DFT results

Crystal & Space group & Theory & Remark & Result \\
\hline
MgPd2Ag & Fm-3m & EAM (force field) & without LO-TO splitting & top optical phonon 312 cm-1 \\
InScCu$_2$O$_4$ & R$\bar{3}$m & hybrid DFT (HSE06) & - & volume 13 Å³/atom \\